First-principles data

Within PET-OMAD-S (machine-learned potential), orthorhombic CuHSe (space group Ama2, orthorhombic) is found to have a G_VRH of 16.85 GPa, a Hill-averaged Young's modulus of 45.13 GPa, a Poisson's ratio νH in the Hill approximation of 0.339, a speed of sound (longitudinal, polycrystalline) of 3.520 km s⁻¹, a transverse acoustic velocity vT in polycrystalline form of 1.736 km s⁻¹ and a ΘD (elastic) of 239.6 K.
Within HISS, monoclinic C5H4N2O2 (space group P2_1/m, monoclinic) (at a pressure of 1 GPa) is found to have a computed min. direct gap of 4.984 eV.
Sn2Pb2GeSTe4 (space group Imm2) (+0.5% biaxial strain in the (001) plane) was studied in GGA-PBEsol, where its hole effective mass mh* harmonically averaged over directions equals 0.090 m_0, its strain energy Es equals 0.515 meV per atom and its average of the two in-plane principal stresses (tension taken as positive) equals 0.656 GPa.
Within GGA-PBEsol, tetragonal intermetallic Pd4Al (space group I4/m, tetragonal) (cell parameters taken from Ni4Al) is found to have a density of states N(E) averaged over approximately EF ± 0.2 eV of 0.467 states/eV per atom.
Within GGA-PBEsol, rock-salt GaSb is found to have a formation energy per atom of 0.02 eV per atom. In experiments on GaSb (F-43m), the formation enthalpy is -41.86 kJ/mol (298 K).
hexagonal Sc3CuSiS7 (space group P6_3, hexagonal) (sheared by +3.38% between the [1-100] and [11-20] axes) was studied in HSE, where its computed min. direct gap equals 2.581 eV.
Within HSE, monoclinic intermetallic Zr3VAu2 (space group Cm, monoclinic) is found to have a computed electronic band gap of 0.00 eV.
Within WC, a sheet of MoReSe4 is found to have a WF of 4.33 eV.